Simulation summary

[r2SCAN] three-coordinated Si defect (2 × Si, 1 × O neighbors) near the interface of Si(001) with HfO2, 0.4 Å into the Si from interface 1, the upper (001) face of Si against HfO2, total charge 0, reaction: Si-H + H2O → Si-OH + H2 (remark: one path at one site in one model; more than one step, with one saddle converged; not checked against measurements): E(TS) w.r.t. isolated passivated site (q = 0) + gas-phase H2O = 1.32 eV